DFT results

Pt₃Ag₂S₄ [No. 14] | r2SCAN+rVV10 | theoretical density 9.50 g/cc | E_coh per atom 4.48 eV/atom
Ru₃Te₅ [No. 15] | r2SCAN+rVV10 | total magnetic moment per atom 0.0 Bohr magnetons per atom
SnZrSc₂O₆ [No. 146] | r2SCAN | compression modulus 149 GPa
Ca2Pd2O5 [Pm] | PET-MAD, harmonic, on a structure that the potential relaxed and DFT didn't | MLIP-predicted lowest ω_opt(Γ) (< 0 if imaginary) 20 1/cm | ML-potential frequency of the top Gamma-point phonon excluding the LO shift 636 1/cm | minimum phonon frequency over cell-doubling q-points with a machine-learned interatomic potential (negative values denote imaginary frequencies) 9 1/cm | MLIP minimum phonon frequency ω_min (negative if imaginary, otherwise 0) 0 1/cm | maximum phonon frequency (machine-learning potential) 638 1/cm | average vibrational frequency calculated with a machine-learned force field 342 1/cm
Mn2InTiTe5 [Pm] | r2SCAN+rVV10 | total magnetic moment per atom 0.0 Bohr magnetons per atom
Y2Sc2ZrP3 [P-3m1] | r2SCAN+rVV10 | theoretical density 4.09 g/cc | energy above the convex hull of competing phases 146 meV/atom | E_coh per atom 5.48 eV/atom | DOS(EF) 0.49 per eV per atom
InSbS [No. 166] | r2SCAN+rVV10 | calculated smallest direct band-gap energy Eg,dir 0.08 eV
TiAsO3 [Fmm2] | r2SCAN+U+rVV10 | E_form -2.3 eV/atom
Th₂SrH₆(011̄1) [No. 164] | r2SCAN | work function 2.4 eV
SnS₃ [No. 62] | r2SCAN+rVV10 | total magnetic moment per atom 0.0 Bohr magnetons per atom
YNiSb [F-43m] | r2SCAN | G 61 GPa | E-modulus 152 GPa
Fe2Co12P7 [P-6] | r2SCAN | maximum local moment m_max 3.23 Bohr magnetons | volume magnetization μ0M 0.27 T | unsigned degree of spin polarisation at EF 23 % | energy by which FM order is favored over the best competing order -44 meV per magnetic atom